DFT results

reaction Ti(N(CH3)2)N* → Ti(N(CH3)2)* + N* on N/Ti-terminated TiN(100) by rev-vdW-DF2 => d(Ti–N) at the transition state for the bond being cleaved 3.36 Å, TS imaginary mode frequency with a frozen slab (absolute value) 101 cm^-1, Bader charge on the adsorbate in the transition state (net) -0.47 e, zero-point energy correction to the forward activation energy -0.06 eV